Simulation summary

| compound | symmetry | case | method | remark | result |
|---|---|---|---|---|---|
| PtAl2 | Fm-3m | Sc on Pt's site, rich limits set by the pure elements or spontaneous vacancies, ignoring other compounds | DFT-r2SCAN | not checked against measurements | solution energy (Pt-rich, Sc from bulk Sc) 4.26 eV; solution energy (Al-rich, Sc from bulk Sc) 1.36 eV |
| cubic Rh | Fm3̄m, no. 225 | random substitution of rhodium by arsenic, 12.0 defects per 100 lattice sites | DFT-PBEsol | - | shortest distance from As to the nearest As 2.81 Å; shortest distance from As to the nearest Rh 2.43 Å; shortest distance from Rh to the nearest Rh 2.56 Å |
| the aqueous cleavage of the Si-O bond of Si(OH)2F-OSi(OH)3 (a cluster model of SiO2) by H3PO4 | - | 2 further explicit waters, etchant at 1 mol/L, associative path | r2SCAN-D4/SMD//B3LYP-D4 | this method missed its lab check | Gibbs energy of the reactant complex relative to the separated reactants (25 °C) -11.9 kJ/mol; Gibbs energy of the first transition state relative to the separated reactants (Si-O forms, 25 °C) 25.9 kJ/mol; Gibbs energy of the intermediate relative to the separated reactants (adduct, 25 °C) 17.2 kJ/mol; Gibbs energy of the second transition state relative to the separated reactants (Si-O breaks and H transfer, 25 °C) 38.4 kJ/mol; Gibbs energy of the product complex relative to the separated reactants (25 °C) 11.5 kJ/mol |
| In-Ga-O in the amorphous phase (In:Ga at. ratio 1:2) | - | O atom (bonded to 3 Ga; 3.02 Å from the defect) at interstitial H (charge -1; as H on metal; nearest metals Ga at 1.7 Å, In at 1.9 Å, In at 2.4 Å, Ga at 2.9 Å and Ga at 3.4 Å) | DFT-r2SCAN | such values missed their lab check; a learned potential made the glass; usually not the lowest form at this charge | quadrupole coupling C_Q of ¹⁷O 5.92 MHz; field-gradient asymmetry η 0.43 |
| strontium and tungsten co-doped HfO₂, antipolar orthorhombic phase (Pbca), at 6.25% and 6.25% of cation sites, respectively | - | zero stress, one Hf₂₈Sr₂W₂O₆₄ special quasirandom structure (SQS) | r2SCAN+rVV10 | not checked against measurements | shortest edge of the pseudocubic cell 5.023 Å; middle edge of the pseudocubic cell 5.078 Å; longest edge of the pseudocubic cell 5.230 Å |
| transition state of the gas-phase ligand exchange Ni(CH2CHCH2)Cp + SiCl4 → NiCpCl + SiCl3CH2CHCH2 | - | singlet reaction channel | ωB97X-D3(BJ) | - | Si-C distance (forming bond) 2.05 Å; Si-C Mayer bond order (forming bond) 0.66 |
| amorphous oxide with a metal composition of In:Ga:Zn = 5:1:3 | - | In atom (neighbours O at 2.04, 2.11, 2.22 and 2.23 Å; H at 1.84 Å; nearest metal In at 3.14 Å; 1.84 Å from the defect) at an O vacancy with one H 2.5 Å away (charge -1; as H on metal; the missing O was bonded to 2 In, 1 Ga and 1 Zn; the metals nearest to the vacant site are In at 1.8 Å, In at 1.9 Å, In at 2.7 Å, In at 3.3 Å and Ga at 3.6 Å) | HSE06 on r2SCAN geometries | such values missed their lab check, which had only other elements; a learned potential made the glass; it may ionize in a larger cell; metals trap two of the electrons, and in HSE06 such forms are almost never as stable as charge +1 | quadrupole coupling C_Q of ¹¹⁵In 285 MHz; field-gradient asymmetry η 0.63 |
| O_i near the a-HfO₂/a-InGaZn₄O₇ interface | - | 0.5 Å inside a-InGaZn₄O₇ from interface 1, coordinated by 2 O (q = +2) or by 2 Hf and 1 Zn (q = -2) | DFT-r2SCAN | one site in one model; includes a wider rearrangement of the stack; the defect moves or rebonds away from this site; the same calculation in HSE06 missed its lab check | effective correlation energy U (charge -1) -0.03 eV |